| Compound | Space group | System | Method | Remark | Result |
|---|---|---|---|---|---|
| FePO₄ | Cmcm, #63 | at 600 K | r2SCAN+U | - | lattice thermal conductivity 4.4 W/mK; lattice thermal conductivity without isotope scattering 4.4 W/mK; lattice thermal conductivity at a grain size of 100 nm 3.6 W/mK; thermal diffusivity α (lattice only) 1.3 mm²/s; volumetric specific heat at constant volume 3.31 MJ/(m³ K); anharmonic phonon linewidth as a percentage of phonon frequency (weighted by heat capacity) 4.3 |
| AgAlSnTe₄ | I4̄, #82 | at 600 K | r2SCAN+rVV10 | - | lattice thermal conductivity along the a axis 0.97 W/mK; κ_lat (b axis) 0.97 W/mK; κph ∥ c 1.1 W/mK |
| MnRuSe₂ | P4̄m2, #115 | at 300 K | r2SCAN+rVV10 | metallic, and in good metals electrons carry most of the heat; the lattice part leaves out scattering by electrons, so may be too high | lattice thermal conductivity 9.4 W/mK; lattice thermal conductivity without isotope scattering 9.6 W/mK; lattice thermal conductivity at a grain size of 100 nm 5.5 W/mK; thermal diffusivity α (lattice only) 5.0 mm²/s; volumetric specific heat at constant volume 1.90 MJ/(m³ K); anharmonic phonon linewidth as a percentage of phonon frequency (weighted by heat capacity) 1.1 |
| Cu2CdSnSeS3 | Cm | at 300 K | r2SCAN | - | lattice thermal conductivity 5.3 W/mK; lattice thermal conductivity without isotope scattering 5.4 W/mK; lattice thermal conductivity at a grain size of 100 nm 2.3 W/mK; thermal diffusivity α (lattice only) 3.0 mm²/s; volumetric specific heat at constant volume 1.75 MJ/(m³ K); anharmonic phonon linewidth as a percentage of phonon frequency (weighted by heat capacity) 3.2 |
| AmAsO₄ | I4₁/a, #88 | at 600 K | r2SCAN | - | lattice thermal conductivity 3.5 W/mK; lattice thermal conductivity without isotope scattering 3.5 W/mK; lattice thermal conductivity at a grain size of 100 nm 2.5 W/mK; thermal diffusivity α (lattice only) 1.2 mm²/s; volumetric specific heat at constant volume 3.01 MJ/(m³ K); anharmonic phonon linewidth as a percentage of phonon frequency (weighted by heat capacity) 2.7 |
| Sr₂GaSiP | P2₁/m, #11 | at 600 K | r2SCAN+rVV10 | - | lattice thermal conductivity 1.5 W/mK; lattice thermal conductivity without isotope scattering 1.5 W/mK; lattice thermal conductivity at a grain size of 100 nm 1.2 W/mK; thermal diffusivity α (lattice only) 1.0 mm²/s; volumetric specific heat at constant volume 1.47 MJ/(m³ K); anharmonic phonon linewidth as a percentage of phonon frequency (weighted by heat capacity) 3.4 |
| Co2Si | Pnma | at 600 K | r2SCAN | metallic, and in good metals electrons carry most of the heat; the lattice part leaves out scattering by electrons, so may be too high | lattice thermal conductivity 4.5 W/mK; lattice thermal conductivity without isotope scattering 4.5 W/mK; lattice thermal conductivity at a grain size of 100 nm 3.7 W/mK; thermal diffusivity α (lattice only) 1.2 mm²/s; volumetric specific heat at constant volume 3.83 MJ/(m³ K); anharmonic phonon linewidth as a percentage of phonon frequency (weighted by heat capacity) 3.0 |
| NaScS₂ | R3̄m, #166 | at 600 K | r2SCAN | - | lattice thermal conductivity 2.9 W/mK; lattice thermal conductivity without isotope scattering 2.9 W/mK; lattice thermal conductivity at a grain size of 100 nm 2.6 W/mK; thermal diffusivity α (lattice only) 1.5 mm²/s; volumetric specific heat at constant volume 2.01 MJ/(m³ K); anharmonic phonon linewidth as a percentage of phonon frequency (weighted by heat capacity) 3.5 |
| BaZn2O3 | Immm | at 300 K | r2SCAN | - | lattice thermal conductivity along the a axis 4.3 W/mK; κ_lat (b axis) 4.0 W/mK; κph ∥ c 3.9 W/mK |
| Cd2V2O7 | C2/m | at 300 K | r2SCAN | - | lattice thermal conductivity along the a axis 2.8 W/mK; κ_lat (b axis) 2.2 W/mK; κph ∥ c 2.7 W/mK |
| Hg3BeTe4 | I-42m | at 300 K | r2SCAN+rVV10 | - | lattice thermal conductivity along the a axis 0.69 W/mK; κ_lat (b axis) 0.69 W/mK; κph ∥ c 0.60 W/mK |
| ordered Hg₀.₅Cd₀.₅Te | Pmn2₁, #31 | at 300 K | r2SCAN+rVV10 | - | lattice thermal conductivity along the a axis 0.76 W/mK; κ_lat (b axis) 0.59 W/mK; κph ∥ c 0.67 W/mK |
| AgGaSiSe₄ | I4̄, #82 | at 300 K | r2SCAN+rVV10 | - | lattice thermal conductivity 2.1 W/mK; lattice thermal conductivity without isotope scattering 2.1 W/mK; lattice thermal conductivity at a grain size of 100 nm 1.3 W/mK; thermal diffusivity α (lattice only) 1.4 mm²/s; volumetric specific heat at constant volume 1.54 MJ/(m³ K); anharmonic phonon linewidth as a percentage of phonon frequency (weighted by heat capacity) 2.4 |
| TaOI₂ | C2/m, #12 | at 300 K | r2SCAN+rVV10 | - | lattice thermal conductivity along the a axis 1.8 W/mK; κ_lat (b axis) 25 W/mK; κph ∥ c 13 W/mK |
| ordered LiTa₀.₅Nb₀.₅O₂ | P6̄m2, #187 | at 600 K | r2SCAN | - | lattice thermal conductivity 8.5 W/mK; lattice thermal conductivity without isotope scattering 8.5 W/mK; lattice thermal conductivity at a grain size of 100 nm 7.4 W/mK; thermal diffusivity α (lattice only) 2.1 mm²/s; volumetric specific heat at constant volume 4.04 MJ/(m³ K); anharmonic phonon linewidth as a percentage of phonon frequency (weighted by heat capacity) 4.9 |
| La₂TeF₄ | R3̄m, #166 | at 600 K | r2SCAN | - | lattice thermal conductivity 1.5 W/mK; lattice thermal conductivity without isotope scattering 1.5 W/mK; lattice thermal conductivity at a grain size of 100 nm 1.3 W/mK; thermal diffusivity α (lattice only) 0.66 mm²/s; volumetric specific heat at constant volume 2.24 MJ/(m³ K); anharmonic phonon linewidth as a percentage of phonon frequency (weighted by heat capacity) 7.7 |
| LaTiAsO₂ | Cmcm, #63 | at 300 K | r2SCAN | metallic, and in good metals electrons carry most of the heat; the lattice part leaves out scattering by electrons, so may be too high | lattice thermal conductivity 7.2 W/mK; lattice thermal conductivity without isotope scattering 7.2 W/mK; lattice thermal conductivity at a grain size of 100 nm 5.0 W/mK; thermal diffusivity α (lattice only) 3.2 mm²/s; volumetric specific heat at constant volume 2.26 MJ/(m³ K); anharmonic phonon linewidth as a percentage of phonon frequency (weighted by heat capacity) 1.6 |
| Cr₂N | P3̄1m, #162 | at 600 K | r2SCAN | - | lattice thermal conductivity along the a axis 11 W/mK; κ_lat (b axis) 11 W/mK; κph ∥ c 13 W/mK |
| Sr₂Ni(SeO₃)₃ | P1̄, #2 | at 300 K | r2SCAN+U | - | lattice thermal conductivity 1.2 W/mK; lattice thermal conductivity without isotope scattering 1.2 W/mK; lattice thermal conductivity at a grain size of 100 nm 1.1 W/mK; thermal diffusivity α (lattice only) 0.56 mm²/s; volumetric specific heat at constant volume 2.16 MJ/(m³ K); anharmonic phonon linewidth as a percentage of phonon frequency (weighted by heat capacity) 4.0 |
| InAl3Te4 | P63mc | at 600 K | r2SCAN+rVV10 | - | lattice thermal conductivity along the a axis 6.0 W/mK; κ_lat (b axis) 6.0 W/mK; κph ∥ c 0.27 W/mK |
| RbLa2NbO6 | C2/m | at 300 K | r2SCAN | - | lattice thermal conductivity 3.4 W/mK; lattice thermal conductivity without isotope scattering 3.4 W/mK; lattice thermal conductivity at a grain size of 100 nm 2.4 W/mK; thermal diffusivity α (lattice only) 1.6 mm²/s; volumetric specific heat at constant volume 2.10 MJ/(m³ K); anharmonic phonon linewidth as a percentage of phonon frequency (weighted by heat capacity) 2.5 |
| PbFCl-type PrOCl | - | at 600 K | r2SCAN | - | lattice thermal conductivity 2.9 W/mK; lattice thermal conductivity without isotope scattering 2.9 W/mK; lattice thermal conductivity at a grain size of 100 nm 2.5 W/mK; thermal diffusivity α (lattice only) 1.4 mm²/s; volumetric specific heat at constant volume 2.09 MJ/(m³ K); anharmonic phonon linewidth as a percentage of phonon frequency (weighted by heat capacity) 4.6 |
| Ta₂VO₆ | P4₂/mnm, #136 | at 300 K | r2SCAN+U | - | lattice thermal conductivity 9.5 W/mK; lattice thermal conductivity without isotope scattering 9.6 W/mK; lattice thermal conductivity at a grain size of 100 nm 6.3 W/mK; thermal diffusivity α (lattice only) 3.5 mm²/s; volumetric specific heat at constant volume 2.71 MJ/(m³ K); anharmonic phonon linewidth as a percentage of phonon frequency (weighted by heat capacity) 1.9 |
| KLi₆TaO₆ | R3̄m, #166 | at 600 K | r2SCAN | - | lattice thermal conductivity 3.6 W/mK; lattice thermal conductivity without isotope scattering 3.6 W/mK; lattice thermal conductivity at a grain size of 100 nm 3.1 W/mK; thermal diffusivity α (lattice only) 0.95 mm²/s; volumetric specific heat at constant volume 3.81 MJ/(m³ K); anharmonic phonon linewidth as a percentage of phonon frequency (weighted by heat capacity) 4.5 |
| Au3F8 | P21/c | at 300 K | r2SCAN+rVV10 | - | lattice thermal conductivity along the a axis 1.0 W/mK; κ_lat (b axis) 2.1 W/mK; κph ∥ c 1.4 W/mK |
| ordered Mg₀.₂Zn₀.₈S | P3m1, #156 | at 300 K | r2SCAN | - | lattice thermal conductivity 20 W/mK; lattice thermal conductivity without isotope scattering 21 W/mK; lattice thermal conductivity at a grain size of 100 nm 7.3 W/mK; thermal diffusivity α (lattice only) 11 mm²/s; volumetric specific heat at constant volume 1.84 MJ/(m³ K); anharmonic phonon linewidth as a percentage of phonon frequency (weighted by heat capacity) 1.7 |
| SrS3 | P-421m | at 300 K | r2SCAN | - | lattice thermal conductivity along the a axis 1.5 W/mK; κ_lat (b axis) 1.5 W/mK; κph ∥ c 1.4 W/mK |
| Ba3TaAs3O | Pnma | at 600 K | r2SCAN+rVV10 | - | lattice thermal conductivity along the a axis 1.3 W/mK; κ_lat (b axis) 1.1 W/mK; κph ∥ c 0.72 W/mK |
| Ba9Ge4O | I4/m | at 300 K | r2SCAN | - | lattice thermal conductivity 0.53 W/mK; lattice thermal conductivity without isotope scattering 0.53 W/mK; lattice thermal conductivity at a grain size of 100 nm 0.44 W/mK; thermal diffusivity α (lattice only) 0.47 mm²/s; volumetric specific heat at constant volume 1.12 MJ/(m³ K); anharmonic phonon linewidth as a percentage of phonon frequency (weighted by heat capacity) 5.9 |
| CaMg₂F₆ | C2/m, #12 | at 600 K | r2SCAN | - | lattice thermal conductivity 2.8 W/mK; lattice thermal conductivity without isotope scattering 2.8 W/mK; lattice thermal conductivity at a grain size of 100 nm 2.5 W/mK; thermal diffusivity α (lattice only) 0.93 mm²/s; volumetric specific heat at constant volume 3.02 MJ/(m³ K); anharmonic phonon linewidth as a percentage of phonon frequency (weighted by heat capacity) 8.0 |
| CsCuO | Cmcm, #63 | at 300 K | r2SCAN+rVV10 | - | lattice thermal conductivity 1.5 W/mK; lattice thermal conductivity without isotope scattering 1.6 W/mK; lattice thermal conductivity at a grain size of 100 nm 1.3 W/mK; thermal diffusivity α (lattice only) 1.1 mm²/s; volumetric specific heat at constant volume 1.44 MJ/(m³ K); anharmonic phonon linewidth as a percentage of phonon frequency (weighted by heat capacity) 5.2 |
| 1T-HfSe2 | P-3m1 | at 600 K | r2SCAN+rVV10 | - | lattice thermal conductivity 4.0 W/mK; lattice thermal conductivity without isotope scattering 4.0 W/mK; lattice thermal conductivity at a grain size of 100 nm 2.6 W/mK; thermal diffusivity α (lattice only) 2.4 mm²/s; volumetric specific heat at constant volume 1.62 MJ/(m³ K); anharmonic phonon linewidth as a percentage of phonon frequency (weighted by heat capacity) 5.9 |